DFT results

## cubic Si3Ge5 (No. 215)
DFT-r2SCAN results
largest normal-mode wavenumber at the simulation cell's Brillouin-zone center: 408.1 cm^-1
ΔE_mix vs. Fd-3m Ge and Fd-3m Si: 12.02 meV per atom

## cubic Mo3WO8 (No. 221)
HISS results
remark: doubtful: the cells may be in different spin or electronic states, so their differences needn't come from the stated change
largest normal-mode wavenumber at the simulation cell's Brillouin-zone center: 750.6 cm^-1

## Pt3Ag (Cmmm)
EAM (force field) results
largest normal-mode wavenumber at the simulation cell's Brillouin-zone center: 220.9 cm^-1

## tetragonal FeTaO4 (No. 119), -2.4% isotropic strain within the (001) plane
DFT-HSE06 results
largest normal-mode wavenumber at the simulation cell's Brillouin-zone center: 1007 cm^-1
E_strain: 14.55 meV per atom
mean in-plane normal stress in the tension-positive convention: -7.791 GPa

## tetragonal CrSnGe (No. 107)
PET-OMat-S (machine-learned potential) results
largest normal-mode wavenumber at the simulation cell's Brillouin-zone center: 269.3 cm^-1
mixing enthalpy with respect to I4/mmm CrSn2 and I4/mmm CrGe2: 9.126 meV per atom

## orthorhombic CuAgO (No. 63)
DFT-r2SCAN results
largest normal-mode wavenumber at the simulation cell's Brillouin-zone center: 646.6 cm^-1

## tetragonal Y2CoPtB (No. 123)
PET-OMat-S (machine-learned potential) results
largest normal-mode wavenumber at the simulation cell's Brillouin-zone center: 802.9 cm^-1

## orthorhombic K4NaLi3S2Se2 (No. 42)
DFT-r2SCAN results
largest normal-mode wavenumber at the simulation cell's Brillouin-zone center: 373.1 cm^-1
mixing enthalpy with respect to P4mm K2Li2SSe and P4mm K2Na2SSe: 13.15 meV per atom

## BaCaAu2P2 (C2/m)
PET-OMAD-S (machine-learned potential) results
largest normal-mode wavenumber at the simulation cell's Brillouin-zone center: 302.8 cm^-1

## tetragonal FeBe3 (No. 123), -0.8% axial strain in the [110] direction
MACE-MPA-0 (machine-learned potential) results
remark: not the ground state
largest normal-mode wavenumber at the simulation cell's Brillouin-zone center: 591.1 cm^-1
E_strain: 0.355 meV per atom
σ_uniaxial (tensile > 0): -1.822 GPa

## monoclinic Cd2HgSeTeS (No. 5)
DFT-HSE06 results
largest normal-mode wavenumber at the simulation cell's Brillouin-zone center: 262.3 cm^-1
mixing enthalpy with respect to Imm2 Cd2HgSeTe2 and Imm2 Cd2HgSeS2: 8.725 meV per atom

## MoW3O8 (Pm-3m)
DFT-r2SCAN results
largest normal-mode wavenumber at the simulation cell's Brillouin-zone center: 703.7 cm^-1
largest on-site spin moment: 1.529 Bohr magnetons

## Ba4SbAs (Cmcm)
SevenNet-l3i5 (machine-learned potential) results
largest normal-mode wavenumber at the simulation cell's Brillouin-zone center: 109.6 cm^-1
mixing enthalpy with respect to I4/mmm Ba2As and I4/mmm Ba2Sb: 9.579 meV per atom

## cubic MgZnTl2F6 (No. 225)
DFT (LDA) results
largest normal-mode wavenumber at the simulation cell's Brillouin-zone center: 490.0 cm^-1

## monoclinic GaSe (No. 12)
r²SCAN+D3(BJ) results
largest normal-mode wavenumber at the simulation cell's Brillouin-zone center: 311.2 cm^-1

## Cd3HgTe4 (P-43m)
DFT-r2SCAN results
largest normal-mode wavenumber at the simulation cell's Brillouin-zone center: 143.4 cm^-1
mixing enthalpy with respect to F-43m CdTe and F-43m HgTe: 3.441 meV per atom